First-principles data

[r²SCAN] YHfIr2 (space group P4/mmm): volume = 18.7 Å³ per atom
[GGA-PBEsol] TaV5 (space group #65): bulk modulus = 196 GPa
[GGA-PBEsol] BaZn2O3 (space group #71): mean electronic relative permittivity = 4.888, long-wavelength refractive index (mean over directions) = 2.211
[PBEsol+SOC] RhCu2 (space group #139): density of states within about 0.2 eV of the Fermi level = 1.039 states/eV per atom
[GGA-PBEsol] Mg2Cd2Zn2SO5 (space group #5): bulk modulus = 107 GPa
[r²SCAN] NbTiGe (space group I4/mmm): lowest optical phonon at the zone centre (negative if imaginary) = 105.5 cm⁻¹
[MS-B86bl] Ag4CuAu3Bi4 (space group I-42m), on the lattice of Ag4CuAu3Sb4: computed band gap = 0.00 eV
[vdW-DF3-opt2] RbTlHfF6 (space group #149): lowest optical phonon at the zone centre (negative if imaginary) = -40.69 cm⁻¹
[GGA-PBEsol] Ta2SiC (space group P63/mmc), on the lattice of Ta2GaC: resistivity at 300 K = 20.2 μΩ cm
[HSE] Ti2Sn (space group #139): density of states within about 0.2 eV of the Fermi level = 0.790 states/eV per atom, mean Fermi velocity = 2.220 10⁵ m/s
[MACE-MPA-0 (machine-learned potential)] SrPtPdZn (space group #160): volume = 22.4 Å³ per atom
[GFN1-xTB (tight binding)] SnSi5 (space group #119): bulk modulus = 81 GPa
[BEEF-vdW] Pb2Sb2O4BrCl (space group #38): longitudinal speed of sound in a polycrystal = 3.278 km/s, transverse speed of sound in a polycrystal = 1.791 km/s, elastic Debye temperature = 216.8 K
[PET-OMAD-S (machine-learned potential)] Ag2ZnSnS4 (space group #121), biaxial ε∥ = +1%, (110) plane: lowest optical phonon at the zone centre (negative if imaginary) = 48.97 cm⁻¹
[r²SCAN] Ga5PN3Sb (space group #160): lowest optical phonon at the zone centre (negative if imaginary) = 31.58 cm⁻¹
[r²SCAN] SrSn3O4 (space group #190): mean electron mass = 0.62 electron masses
[evGW0@r²SCAN] SnHgS2 (space group #156): computed smallest direct gap = 2.039 eV
[PBEsol+SOC] MnSi2 (space group #181): density of states within about 0.2 eV of the Fermi level = 0.389 states/eV per atom, largest spin moment on one atom = 1.060 μB, largest orbital moment on one atom, in size = 0.004 μB
[GGA-PBEsol] Hg6ZnS2Se5 (space group R3m): computed band gap = 0.00 eV
[TASK] Rb2NaAlCl6 (space group #225): median energy of the optical transitions = 13.05 eV
[rVV10] BiSbAs2 (space group #160), +0.5% [1-100] uniaxial strain: lowest optical phonon at the zone centre (negative if imaginary) = 37.55 cm⁻¹
[r²SCAN] GeS2 (space group Fdd2): lowest optical phonon at the zone centre (negative if imaginary) = 35.10 cm⁻¹, mean electronic relative permittivity = 4.266, long-wavelength refractive index (mean over directions) = 2.065 [observed: refractive index = 2.3 (orthorhombic, single crystal, greatest principal value, yellow light)]
[PET-OMAD-S (machine-learned potential)] InAl5N6 (space group R3): volume = 11.2 Å³ per atom
[GGA-PBEsol] Mo2TaVC4 (space group #166): density of states within about 0.2 eV of the Fermi level = 0.523 states/eV per atom, shear modulus (Hill average) = 197.2 GPa, Young's modulus (Hill average) = 496.8 GPa, elastic constant C11 = 593.6 GPa, elastic constant C12 = 200.9 GPa, elastic constant C13 = 240.7 GPa